{"compound": "YInGeSiO7", "space_group": "P1", "method": "PBE", "energy of mixing from Y2GeSiO7 and In2GeSiO7 in the Cm structure [meV/atom]": 2.517}